Simulation summary

Boltzmann equation in r2SCAN predicts that cubic Y3Ga3Cr2O12 (Ia-3d) (temperature: 600) has an average relative linewidth ⟨Γ/ω⟩ at 600 K from the r2SCAN phonon Boltzmann equation of 2.89 %.